Simulation summary

| Compound | Case | Method | Remark | ICOHP(Cl-Si), mean for added Cl bonded to 1 Si [eV] | Mean Cl-Si bond order (ICOBI) for added Cl bonded to 1 Si |
|---|---|---|---|---|---|
| initially bare Si₀.₅Ge₀.₅(100)-p(2×2) with buckled dimers after adsorption of 3.3 Cl per nm² | 1.23 nm^2 surface supercell | r2SCAN+rVV10 | from a provisional projection; one random arrangement of the alloy | -6.94 | 0.88 |
| 4H-SiC(0001), with one H on each top Si atom, after replacing 9.2 H per nm² by Cl | 0.98 nm² cell | r2SCAN+rVV10 | a rebuilt layer, which a real surface needn't reach; from a provisional projection; on the hexagonally stacked one of this polytype's two terraces | -7.78 | 0.90 |
| Si(111) slab with Cl surface coverage of 11.7 atoms per square nanometre, built from the bare (2×2) surface with adatoms and rest atoms | 1.53 nm^2 surface supercell | r2SCAN+rVV10 | a rebuilt layer, which a real surface needn't reach; from a provisional projection | -7.18 | 0.89 |